First-principles data

ZrCu5–SiGe(110) interface by r²SCAN => energy per unit interface area 0.40 J/m^2